bare rutile TiO2(110), surface Ti atom (bonded to 5 O, and to O of the adsorbate; 1.0 Å below the adsorbate-free surface's top heavy atom) beside the adsorbed product of the step H2O → OH* + H* (H2O dissociates at a bond to H), coverage 0.87 per nm² by PBEsol ΔSCF on r2SCAN+rVV10 geometries (remark: its calibration, in a metal, may not carry over; the product may have lower forms; less sure, as electrons probably drifted into a level that the hole pulls down; less sure for a transition metal in a compound) => Ti 2p3/2 core-level binding energy (CLBE, from the surface's pre-adsorption vacuum level, aligned to one measured peak) 463.61 eV